At the rev-vdW-DF2 level, Ti(CH2)Cl3 adsorbed on Si/Ti-terminated C54-TiSi2(131) (axes a < b < c) (remark: some starts fell apart, so it may be short-lived) shows a longest C-H bond length in the adsorbate of 1.11 Å and a longest Ti-Cl bond length in the adsorbate of 2.49 Å.